DFT results

When the thallium lanthanum thorium nitride TlLaThN$_{2}$ (I4mm, #107) is calculated with r²SCAN, the largest atomic moment is 0.23 μB, the magnetisation is 0.00 T, the size of the spin polarisation at Fermi level is 0.0 % and the lead of parallel spins over the best other order is -12 meV per magnetic atom.
We ran r²SCAN on intermetallic Mg$_{4}$Rh$_{3}$PtGa (Amm2, #38) and found that its calculated band gap is 0.00 eV.
When the hafnium sulfide HfS$_{2}$ (P6$_{3}$mc, #186) is calculated with vdW-DF-cx, the energy of formation is -1.62 eV/atom.
When AlHF$_{2}$ (C2/c, #15) is calculated with r2SCAN+rVV10, the calculated band gap is 6.69 eV.
We ran PBE on the osmium aluminum boride Os$_{2}$AlB$_{2}$ (I4/mmm, #139) and found that its volume is 11.1 Å³/atom.
When the hafnium gallium nitride Hf$_{2}$GaN (P6$_{3}$/mmc, #194) is calculated with r²SCAN, the density is 11.90 g/cm³, the energy above competing phases is 46 meV/atom, the cohesive energy is 6.30 eV/atom and the states at Fermi level is 0.29 per eV per atom.
We ran HSE (33% exact exchange) defect and phase energies in mass action on (Mg, Te) co-doped GaP–45% InP (10^18.85 cm⁻³ Mg, 10^18.8 cm⁻³ Te) annealed at 475 °C after growth at 1000 °C in 10^−1 bar of hydrogen at anion share 0.5 and found that its log10 of the solubility per cm³ is 18.94 and its supersaturation is -0.0882 eV.
We ran r²SCAN on the potassium calcium palladium hydride KCa$_{2}$PdH$_{5}$ (I4/mcm, #140) and found that its net moment is 0.00 μB/atom.
We ran r²SCAN on the (110) face of osmium platinum silicide OsPtSi (Pnma, #62) and found that its work function is 4.87 eV.
When Si: the Si(001) surface with 1 F, 1 Ge and 1 H added, and 1 Si removed, structure f3c010 is calculated with our DFT code (PBEsol), the energy from the start is -3.48 eV.
When 20 µm of 4H-BP, doped to 4e15 cm⁻³ is calculated with VASP (PBE), the breakdown voltage is 755 V, the peak field at breakdown is 1.06 MV/cm and the field at which electrons ionise 10⁴ times per cm is 1.26 MV/cm.
When intermetallic SmScPd (P-62m, #189) is calculated with r²SCAN (remark: 4f moments left out), the largest atomic moment is 0.13 μB, the magnetisation is 0.07 T and the size of the spin polarisation at Fermi level is 4 %.